the gas-phase protolysis MoF5 + (CH3)3CNH2 → Mo((CH3)3CNH)F4 + HF / ωB97X-D3(BJ) / length of the new molybdenum–nitrogen bond in the first reaction product: 1.85 Å / Mayer's bond order for the new molybdenum-nitrogen bond in the first-listed product: 1.36 / Mo Hirshfeld charge (first product): 0.96 e / length of the newly formed H–F bond in the second product: 0.93 Å / Mayer bond order (MBO) of the newly formed H–F bond in the second product: 0.97
gas-phase MoO2I2 + (CH3)3CNH2 ⟶ MoO2((CH3)3CNH)I + HI / ωB97X-D3(BJ) / length of the new molybdenum–nitrogen bond in the first reaction product: 1.90 Å / Mayer's bond order for the new molybdenum-nitrogen bond in the first-listed product: 1.09 / Mo Hirshfeld charge (first product): 0.82 e / length of the newly formed H–I bond in the second product: 1.61 Å / Mayer bond order (MBO) of the newly formed H–I bond in the second product: 0.99
the transition state of the gas-phase reaction Mo(N(CH3)2)4 + C6H5OH → Mo(OC6H5)(N(CH3)2)3 + HN(CH3)2, singlet path; second reactant: a molecular model of a phenolic hydroxyl; surface modeled: an oxidised carbon mask, or a resist / ωB97X-D3(BJ) / interatomic distance R(Mo-N) of the cleaving bond: 2.08 Å / Mayer bond index of the breaking Mo···N bond: 0.70 / interatomic distance R(H-O) of the cleaving bond: 1.17 Å / Mayer bond index of the breaking H···O bond: 0.55 / d(Mo–O) of the forming bond: 2.52 Å / MBO(Mo···O) for the bond being formed: 0.25